Simulation summary

## (100)-oriented Si slab with a 2×1 reconstruction and every dimer atom singly terminated by H, recoil ejection of SiH from the surface, kick 25° from the outward normal at a random open azimuth to the group SiH as a whole, which has 3 Si-Si bonds to the surface and whose Si lies 1.39 Å below the highest atom, 1.18 nm² cell at 0 K, one trajectory after a recoil of 9.44 eV
r²SCAN molecular dynamics results
largest displacement of any substrate atom when the SiH fragment breaks free of the surface: 1.86 Å

## bare β-Si₃N₄(0001), reaction HfCl4 → HfCl3* + Cl* (dissociative adsorption), 1.50 nm² cell
HSE06-D3(BJ)//r²SCAN+rVV10 results
remark: r2SCAN+rVV10 missed its lab check on barriers; a higher saddle may lie on the way; other bonds change too; the saddle covers only a later part of the step
barrier height with respect to the start of the path: 1.66 eV
apparent barrier referenced to separated reactants: -4.04 eV
reverse activation barrier Ea(rev): 2.21 eV

## CH₂C(CH)CH adsorbed on CsCl-type RuSi(110) with Ru/Si termination
rev-vdW-DF2 results
remark: this method missed its lab check
formation energy with CH₄(g) and H₂(g) as reference states: 5.04 eV

## a-InZnO (In:Zn = 1:1), In atom (with a share of the trapped electrons; neighbours O at 2.13, 2.20, 2.25 and 2.26 Å; nearest metal In at 2.97 Å; 1.69 Å from the defect) at an O vacancy (charge 0; the missing O was bonded to 2 In and 1 Zn; nearest metals In at 1.7 Å, Zn at 1.7 Å, In at 1.8 Å, Zn at 3.4 Å and Zn at 3.5 Å)
DFT (r2SCAN) results
remark: not checked against measurements; a learned potential made the glass; with the core hole its sign may differ
ΔEB(In 1s, initial state) with respect to the pristine-film In average: 0.33 eV
initial-state indium 1s core-electron binding energy minus that of the same atom without the defect: 0.57 eV

## individual H atom on a suspended, defect-free hexagonal bilayer SiO₂ membrane, at its deepest site
r²SCAN+rVV10 results
net magnetic moment: 1 μB

## amorphous sp²-bonded BN, one HCl molecule
r²SCAN on r²SCAN+rVV10 geometries results
remark: not checked against measurements; the glass is a bond-switching model; for the intact gas, which may also react with the glass
solution energy E_sol at the lowest-energy site (gas-phase reference, negative = bound, median over 5 simulation cells): -0.08 eV

## Mo (Im-3m), free-standing 0.47 nm diameter [111] nanowire, 3 atoms per repeat
DFT (r2SCAN) results
remark: the relaxation wasn't fully converged; magnetic here, unlike the bulk, perhaps spuriously
mean relative bond-length change Δd/d0 on relaxing the ideal bulk-truncated structure: -7.2 %
maximum wire width measured from nucleus to nucleus: 2.2 Å

## clean (-111) face of HfO₂ in the monoclinic phase, surface Hf atom (bonded to 6 O, and to O of the adsorbate; 1.3 Å below the adsorbate-free surface's top heavy atom; one of 2 alike) beside intact adsorbed HCOOH, coverage 0.76 per nm²
HSE06 ΔSCF on r²SCAN+rVV10 geometries results
remark: its lab check passed, but had no case like this; its calibration, in a metal, may not carry over; at best metastable, as a reacted form is lower; less sure for a transition metal in a compound
BE(Hf 4f7/2) relative to E_vac of the surface prior to adsorption (single-line experimental calibration): 21.61 eV

## NTi (Fm-3m, cubic), molybdenum interstitial migration
RPBE on r²SCAN geometries results
remark: not checked against measurements
3D migration barrier: 1.16 eV
transition-state solution energy of Mo, highest saddle, vs. elemental bulk Mo: 11.08 eV

## elementary step C₂H₅* + O* → C₂H₄* + OH* on W(110)
optB88-vdW//rev-vdW-DF2 results
remark: not checked against measurements
reaction energy with each species adsorbed separately: 0.68 eV

## CSi (P6₃mc, hexagonal), primary knock-on carbon atom, 4H polytype, on one of the polytype's inequivalent sites, bonded to 4 Si, 192-atom cell at 0 K, kicked along [0.59 -1 0.41 -0.04], 34° from pointing at a bonded neighbour, on a line that passes 0.4 Å from the C atom 3.0 Å ahead, one trajectory after a recoil of 29.7 eV
PBEsol on r²SCAN geometries results
remark: not checked against measurements
stored energy of the relaxed damage: 10.78 eV

## perovskite-type CaHfO₃, (110) film at +2% biaxial strain, space group Pnma
r²SCAN+rVV10 results
remark: not checked against measurements
mean bond distance around Ca: 2.457 Å
shortest bond distance involving calcium: 2.331 Å
effective coordination number of Ca: 6.4
maximum Ca displacement from the ideal position: 0.31 Å
mean bond distance around Hf: 2.087 Å
shortest bond distance involving hafnium: 2.073 Å